DFT results

crystal	space group	method	remark	result
Ruddlesden-Popper Ba₂SnO₄	I4/mmm	HSE06 with spin-orbit coupling where it matters, over all directions	-	electron effective mass 0.39 m0
zircon-type ScVO₄	I4₁/amd	a fit to the RPA's screening (on r2SCAN's bands)	-	inverse range of the dielectric screening 1.42 Å⁻¹
bcc Na(110)/L21 Co₂MnAl(110) stack	-	r2SCAN+rVV10	-	interfacial work of separation 1.45 J/m^2; shortest distance across the interface 2.78 Å; ΔΦ (Na relative to Co₂MnAl) -1.80 eV
cubic TiN(100)/loellingite FeAs₂(101) stack	-	r2SCAN+rVV10	this method failed a lab check: work of separation	interfacial work of separation 1.66 J/m^2
cubic LaS(100)/rhombohedral B₆As(101̄1) Schottky contact	-	r2SCAN+rVV10 with HSE06 band edges	this method failed a lab check: a barrier's change between two metals on one substrate	n-SBH 1.54 eV; p-SBH 1.85 eV
R-3c GaF3(01-12) on I-42d CuInSe2(101)	-	r2SCAN+rVV10 with HSE06 band edges	-	VBO (GaF₃ − CuInSe₂) -5.80 eV; CBO (GaF₃ − CuInSe₂) 1.22 eV
fcc Al(100)/tetragonal InGaAs₂(100) [zincblende (110)] Schottky contact, lattice match 3	-	r2SCAN+rVV10 with HSE06 band edges	this method failed a lab check: a barrier's change between two metals on one substrate	n-SBH -0.238 eV; p-SBH 0.797 eV
Cmc21 Rb2S3(110) on Cmc21 K2S3(110)	-	r2SCAN+rVV10 with HSE06 band edges	-	VBO (Rb₂S₃ − K₂S₃) 0.0924 eV; CBO (Rb₂S₃ − K₂S₃) 0.120 eV
triclinic HfZrO₄(001) [baddeleyite (001)] on a cubic Si(110) substrate	-	r2SCAN+rVV10 with HSE06 band edges	-	VBO (HfZrO₄ − Si) -3.31 eV; CBO (HfZrO₄ − Si) 0.940 eV
tetragonal GeO₂(100)/rhombohedral Bi₂Te₂Se(0001) stack	-	r2SCAN+rVV10	-	interfacial work of separation 0.242 J/m^2; shortest distance across the interface 3.14 Å; interface dipole Δ 0.663 eV
cubic NaCl(100) on an orthorhombic CaCl₂(010) substrate	-	r2SCAN+rVV10 with HSE06 band edges	-	VBO (NaCl − CaCl₂) -0.342 eV; CBO (NaCl − CaCl₂) -0.702 eV
α-SrBr₂(001) on a cubic GaAs(110) substrate	-	r2SCAN+rVV10 with HSE06 band edges	-	VBO (SrBr₂ − GaAs) -2.10 eV; CBO (SrBr₂ − GaAs) 2.10 eV
hexagonal WC(101̄0)/tetragonal InGaSb₂(001) [zincblende (100)] stack	-	r2SCAN+rVV10	this method failed a lab check: work of separation	interfacial work of separation 1.72 J/m^2
cubic CdSe(111)A/hexagonal MoSe₂(0001) stack	-	r2SCAN+rVV10	-	interfacial work of separation 0.333 J/m^2; shortest distance across the interface 3.27 Å; interface dipole Δ 0.222 eV
LaOCl/PtS₂ vdW heterojunction	-	r2SCAN+rVV10	-	binding energy per unit area 12.0 meV/Å²; interfacial distance 3.32 Å; interface dipole Δ -0.0901 eV
P42/mnm SnO2(100) on P42/m PdS(110), fit 2	-	r2SCAN+rVV10	-	interfacial work of separation 0.764 J/m^2; shortest distance across the interface 2.11 Å; interface dipole Δ 0.662 eV
cubic KCl(110)/tetragonal CuGaSe₂(110) stack	-	r2SCAN+rVV10	-	interfacial work of separation 0.347 J/m^2; shortest distance across the interface 2.33 Å; interface dipole Δ -1.71 eV
Ca0.5Pb0.5Zr0.5Hf0.5O3/KTaO3 on Ca0.5Pb0.5Zr0.5Hf0.5O3(001)	-	a dielectric-dependent hybrid+SOC	-	VBO (Ca₀.₅Pb₀.₅Zr₀.₅Hf₀.₅O₃ − KTaO₃) 0.893 eV; computed band gap of Ca₀.₅Pb₀.₅Zr₀.₅Hf₀.₅O₃ 4.48 eV; computed band gap of KTaO₃ 3.62 eV
L12 VRh₃(100)/orthorhombic Y₃TaO₇(010) Schottky contact	-	r2SCAN+rVV10 with HSE06 band edges	this method failed a lab check: a barrier's change between two metals on one substrate	n-SBH 2.37 eV; p-SBH 2.70 eV
SiC(110) [F4̄3m]/orthorhombic RuP₂(010) stack, lattice match 4	-	r2SCAN+rVV10	-	interfacial work of separation 2.27 J/m^2; shortest distance across the interface 1.77 Å; interface dipole Δ 0.00510 eV
cubic TiN(100)/cubic CaSe(100) stack, lattice match 2	-	r2SCAN+rVV10	-	shortest distance across the interface 2.64 Å; interface dipole Δ 0.0688 eV
F-43m CdTe(110) on F-43m GaP(110)	-	r2SCAN+rVV10	-	interfacial work of separation 0.561 J/m^2; shortest distance across the interface 2.48 Å; interface dipole Δ -0.517 eV
fcc Co(100)/L12 HfIr₃(100) stack	-	r2SCAN+rVV10	-	interfacial work of separation 4.74 J/m^2; shortest distance across the interface 2.34 Å; ΔΦ (Co relative to HfIr₃) -0.667 eV
rhombohedral BaTiO₃(112̄0)/sulvanite-type Cu₃VSe₄(110) stack	-	r2SCAN+rVV10	-	interfacial work of separation 0.889 J/m^2; shortest distance across the interface 1.90 Å
Cmcm Pd3Te2(110) on P-3m1 BaMg2Sb2(0001)	-	r2SCAN+rVV10 with HSE06 band edges	this method failed a lab check: a barrier's change between two metals on one substrate	n-SBH 0.624 eV; p-SBH 0.542 eV
F-43m ZnTe(111)B on Fm-3m Li2O(111)	-	r2SCAN+rVV10	-	interfacial work of separation 0.718 J/m^2; shortest distance across the interface 1.87 Å; interface dipole Δ 1.97 eV
rhombohedral Th₃N₄(0001)/cubic ZnSe(111)A stack	-	r2SCAN+rVV10	-	interfacial work of separation 1.51 J/m^2; shortest distance across the interface 2.01 Å; interface dipole Δ -0.887 eV
rhombohedral TlBiS₂(0001)/rhombohedral Bi₂Se₃(0001) stack	-	r2SCAN+rVV10	-	interfacial work of separation 0.250 J/m^2; shortest distance across the interface 3.43 Å; interface dipole Δ -0.294 eV
rhombohedral KDyS₂(0001) on a cubic GaAs(111)A substrate, lattice match 3	-	r2SCAN+rVV10 with HSE06 band edges	4f levels left out	VBO (KDyS₂ − GaAs) 0.595 eV; CBO (KDyS₂ − GaAs) 2.45 eV
rhombohedral CaCN₂(011̄2)/orthorhombic Ca₃GeO(001) stack	-	r2SCAN+rVV10	-	interfacial work of separation 0.675 J/m^2; shortest distance across the interface 2.40 Å; interface dipole Δ -0.401 eV
hexagonal CuScO₂(101̄0) on a hexagonal WSe₂(0001) substrate	-	r2SCAN+rVV10 with HSE06 band edges	-	VBO (CuScO₂ − WSe₂) -0.469 eV; CBO (CuScO₂ − WSe₂) 1.77 eV
cubic HfN(100)/β-Lu₂Si₂O₇(010) Schottky contact	-	r2SCAN+rVV10 with HSE06 band edges	this method failed a lab check: a barrier's change between two metals on one substrate	n-SBH 1.20 eV; p-SBH 5.53 eV